DFT results

According to PBEsol, a (110) surface slab of YScAgCu (thickness ≈ 10 Å) has a workfunction of 3.4 eV. According to TASK, the (010) surface of SrLaO4 in Cm (4.1 Å thin film) has a workfunction of 4.2 eV. According to r2SCAN, a (100) film of La2SnSe5 (about 12 Å thick (on the ordered crystal's own axes), with Te for the outermost Se) has a workfunction of 5.3 eV. According to r2SCAN-L, the (10-10) surface of Hf6NiSe2 in P-62m (19.0 Å thin film) has a workfunction of 3.7 eV. At the vdW-DF-C09 level, the (110) surface of RuCuAl2 in Fm-3m (6.3 Å thin film) shows a workfunction of 4.7 eV. According to PBEsol, the (010) surface of IrPTe in Pmn21 (9.8 Å thin film) has a workfunction of 4.8 eV. At the r2SCAN level, a (10-11) surface slab of AuAg4 (approx. thickness: 10 Å, orientation: {733} (parent cubic basis), substitution: In for outermost Ag) (remark: doubtful) shows a workfunction of 4.3 eV. At the r2SCAN+SOC level, the (100) surface of V5Ru2 in C2/m (13.9 Å thin film) shows a workfunction of 4.0 eV. At the HSEsol level, the (010) surface of Sc6GeTe5 in C2/m (18.3 Å film) shows a workfunction of 3.2 eV. According to LDA, the (110) surface of IrNiO4 in I41md (6.6 Å film) (remark: doubtful) has a workfunction of 6.6 eV. At the r2SCAN level, a (010) surface slab of Co2Ge3 (thickness ≈ 10 Å) shows a workfunction of 4.6 eV. According to r2SCAN, the (10-10) surface of Ca6Pd2Ge in P-62m (6.7 Å thin film) has a workfunction of 2.5 eV. According to r2SCAN, the (010) surface of Ti2VSi2Ge in Cmmm (12.8 Å thin film) has a workfunction of 3.8 eV. At the optB88-vdW level, the (001) surface of SrN in C2/m (13.3 Å film) shows a workfunction of 1.9 eV. At the r2SCAN level, the (100) surface of BaAgSi in Immm (4.5 Å thin film) shows a workfunction of 3.0 eV. According to PBEsol, the (10-10) surface of Sc3Pt3CuGe2 in P-62m (11.4 Å film) has a workfunction of 4.0 eV.